{"formula": "freestanding ZrO2 membrane with (101) faces and 6 cation layers, derived from the tetragonal P42/nmc polymorph", "case": "indexed on a 3.6 × 3.6 × 5.2 Å cell, with 2 H2O taken up on each face, doped with 1 Al for Zr and 1 interstitial H per 45 Å² cell, dopants in the second cation layer", "xc": "r2SCAN on r2SCAN+rVV10 geometries", "remark": "not checked against measurements; sensitive to the arrangement of H", "vacuum-level step change ΔΔE_vac (doped minus undoped, dopant side minus opposite side) [eV]": -0.08}